elementary step HCOOH* → COOH* + H* on the Ru(0001) surface precovered by 3.1 Me-amd nm⁻², 1.59 nm² cell, Me-amd: N,N'-dimethylacetamidinate
functional: harmonic transition-state theory on r2SCAN+rVV10//rev-vdW-DF2
remark: the same calculation in rev-vdW-DF2 missed its lab check on clean surfaces' barriers; any barrier to entering the layer is left out
log10 of the reaction probability per collision from the gas (300 °C, if the layer doesn't block it): -0.4

*Ir(CH2CHCH2)(CO)3 → *Ir(CH2CCH2)(CO)3 + *H on Ir(211) predosed with hydrogen to 5.5 atoms nm⁻², lateral cell area: 1.82 nm²
functional: harmonic transition-state theory on optB88-vdW//rev-vdW-DF2
remark: the same calculation in rev-vdW-DF2 missed its lab check on clean surfaces' barriers; may be too fast, as any rise to the separated fragments isn't counted
log10 of the reaction probability per collision from the gas (300 °C, if the layer doesn't block it): 0.0

reaction Rh(EtCp)(cod)* → Rh(cyclo[C(CHCH3)CHCHCHCH])(cod)* + H* on Rh(100), cod: 1,5-cyclooctadiene
functional: harmonic transition-state theory on RPBE//rev-vdW-DF2
log10 of the reaction probability per collision from the gas (300 °C): -8.1

the reaction Cu(hfac)2* → Cu(hfac)* + hfac* on Al-terminated θ-CuAl2(001) precovered with 21.9 Cu per nm², 1.83 nm² cell, hfac: hexafluoroacetylacetonate
functional: harmonic transition-state theory on RPBE//rev-vdW-DF2
remark: the surface itself rearranges; counts from the reactant's rearranged layer; the layer is metastable; only an estimate, as no saddle converged; may be too fast, as any rise to the separated fragments isn't counted
log10 of the reaction probability per collision from the gas (300 °C): -7.7